First-principles data

[r2SCAN+rVV10] Sb4 supported on trimethylsilylated α-cristobalite SiO2(101) with OSiMe3 and OH surface densities of 2.4 and 2.4 nm⁻², respectively, lowest-energy structure found, unreacted with the surface (remark: this method missed its lab check; may include a change of the surface itself): per-atom atomization energy of the supported cluster, to free atoms and the bare surface = 2.37 eV
[PBEsol] 4-atom Sb cluster supported on H-covered Ru(0001) (one full layer of H, all in fcc hollows), lowest-energy structure found, unreacted with the surface (remark: the same calculation in r2SCAN+rVV10 missed its lab check): per-atom atomization energy of the supported cluster, to free atoms and the bare surface = 3.62 eV, fragmentation energy into adsorbed clusters of 2 and 2 atoms = -0.33 eV